First-principles data

- calcium lanthanum selenide CaLa5Se8 [I-4, No. 82]: r2SCAN (remark: the crystal is unstable) energy given off on taking up solid Mg 0.35 eV per Mg atom